Calculated properties

LAK on r²SCAN geometries run on a-InGaZnO4, In atom (bonded to 5 O; 3.92 Å from the defect) at interstitial H (charge -1; as H on metal; nearest metals Zn at 1.6 Å, Zn at 1.7 Å, In at 3.2 Å, In at 3.2 Å and Ga at 3.3 Å) (remark: such values missed their lab check, which had only other elements; a learned potential made the glass; usually not the lowest form at this charge) finished: quadrupole coupling constant C_Q of ¹¹⁵In = -248 MHz
LAK on r²SCAN geometries run on amorphous In-Ga-Zn-O (In:Ga:Zn = 2:2:1), In atom (bonded to 5 O and 1 H; to 5 O without the defect; 2.22 Å from the defect) at interstitial H (charge -1; as H on metal; nearest metals In at 1.9 Å, In at 2.0 Å, In at 2.2 Å, Zn at 2.9 Å and Ga at 3.2 Å) (remark: such values missed their lab check, which had only other elements; a learned potential made the glass; usually not the lowest form at this charge; the sign means little, as η is near 1) finished: quadrupole coupling constant C_Q of ¹¹⁵In = -156 MHz
r2SCAN run on amorphous In-Ga-Zn-O (In:Ga:Zn = 5:1:6), In atom (bonded to 6 O; 2.66 Å from the defect) at interstitial H (charge +1; as a hydroxyl; nearest metals Zn at 2.2 Å, Zn at 2.5 Å, In at 2.6 Å, In at 2.7 Å and Ga at 2.9 Å) (remark: such values missed their lab check, which had only other elements; a learned potential made the glass) finished: quadrupole coupling constant C_Q of ¹¹⁵In = 146 MHz, ηQ = 0.59
LAK on r²SCAN geometries run on amorphous indium-gallium oxide (1:5 In:Ga), In atom (bonded to 6 O; 3.99 Å from the defect) at interstitial H (charge -1; as a hydroxyl; nearest metals Ga at 2.5 Å, In at 2.5 Å, Ga at 2.5 Å, Ga at 2.8 Å and In at 2.9 Å) (remark: such values missed their lab check, which had only other elements; a learned potential made the glass; metals trap two of the electrons, and in HSE06 such forms are almost never as stable as charge +1) finished: quadrupole coupling constant C_Q of ¹¹⁵In = 113 MHz
r2SCAN run on amorphous In-Ga-Zn-O (In:Ga:Zn = 1:1:2), In atom (bonded to 5 O; 2.34 Å from the defect) at an O vacancy (charge +2; the missing O was bonded to 1 In, 1 Ga and 2 Zn; nearest metals Zn at 1.8 Å, In at 2.3 Å, Zn at 2.5 Å, Zn at 3.0 Å and Ga at 3.1 Å) (remark: such values missed their lab check, which had only other elements; a learned potential made the glass; includes a lasting rearrangement of the glass) finished: quadrupole coupling constant C_Q of ¹¹⁵In = 396 MHz, ηQ = 0.26
LAK on r²SCAN geometries run on amorphous In-Ga-Zn-O (In:Ga:Zn = 3:1:1), In atom (with a share of the trapped electrons; neighbours O at 2.06, 2.07, 2.18 and 2.18 Å; nearest metal In at 2.72 Å; 2.48 Å from the defect) at interstitial H (charge -1; as a hydroxyl; nearest metals Ga at 2.3 Å, In at 2.5 Å, In at 2.5 Å, In at 2.8 Å and Ga at 2.9 Å) (remark: such values missed their lab check, which had only other elements; a learned potential made the glass; it may ionize in a larger cell; metals trap two of the electrons, and in HSE06 such forms are almost never as stable as charge +1; includes a lasting rearrangement of the glass) finished: quadrupole coupling constant C_Q of ¹¹⁵In = -211 MHz, ηQ = 0.75
r2SCAN run on amorphous In-Ga-Zn-O (In:Ga:Zn = 4:2:3), In atom (neighbours O at 2.06, 2.06, 2.12, 2.19 and 2.22 Å; nearest metal Zn at 3.00 Å; 2.7 Å from the defect) at interstitial H (charge +1; as a hydroxyl; nearest metals In at 2.6 Å, In at 2.7 Å, Zn at 2.9 Å, In at 3.2 Å and In at 3.3 Å) (remark: such values missed their lab check, which had only other elements; a learned potential made the glass) finished: quadrupole coupling constant C_Q of ¹¹⁵In = 117 MHz, ηQ = 0.44
r2SCAN run on amorphous In-Ga-Zn-O (In:Ga:Zn = 3:1:2), In atom (bonded to 5 O; 2.12 Å from the defect) at an O vacancy (charge +2; the missing O was bonded to 3 In; nearest metals In at 2.1 Å, In at 2.2 Å, In at 2.6 Å, In at 2.7 Å and Zn at 3.6 Å) (remark: such values missed their lab check, which had only other elements; a learned potential made the glass) finished: quadrupole coupling constant C_Q of ¹¹⁵In = 201 MHz, ηQ = 0.79
r2SCAN run on amorphous indium-gallium oxide (1:1 In:Ga), In atom (bonded to 5 O; 3.65 Å from the defect) at an O vacancy (charge +2; the missing O was bonded to 2 In and 1 Ga; nearest metals In at 2.2 Å, In at 2.2 Å, Ga at 2.3 Å, Ga at 3.5 Å and Ga at 3.5 Å) (remark: such values missed their lab check, which had only other elements; a learned potential made the glass) finished: quadrupole coupling constant C_Q of ¹¹⁵In = -218 MHz, ηQ = 0.60
r2SCAN run on a-In2O3, In atom (bonded to 6 O at 2.10 to 2.36 Å), sample 2, generated by quenching, no defect introduced (remark: such values missed their lab check, which had only other elements; a learned potential made the glass) finished: quadrupole coupling constant C_Q of ¹¹⁵In = -156 MHz, ηQ = 0.49
HSE06 on r²SCAN geometries run on amorphous In-Ga-Zn-O (In:Ga:Zn = 2:1:2), In atom (bonded to 5 O; 3.68 Å from the defect) at an O vacancy (charge 0; the missing O was bonded to 1 In, 1 Ga and 1 Zn; nearest metals Ga at 1.6 Å, Zn at 1.6 Å, In at 2.0 Å, In at 3.5 Å and Ga at 3.6 Å) (remark: such values missed their lab check, which had only other elements; a learned potential made the glass) finished: quadrupole coupling constant C_Q of ¹¹⁵In = -173 MHz
r2SCAN run on amorphous indium-zinc oxide (1:1 In:Zn), In atom (bonded to 6 O; 3.68 Å from the defect) at interstitial H (charge -1; as H on metal; nearest metals Zn at 1.7 Å, In at 1.9 Å, Zn at 2.5 Å, Zn at 3.2 Å and In at 3.3 Å) (remark: such values missed their lab check, which had only other elements; a learned potential made the glass; usually not the lowest form at this charge; the sign means little, as η is near 1) finished: quadrupole coupling constant C_Q of ¹¹⁵In = -211 MHz, ηQ = 0.93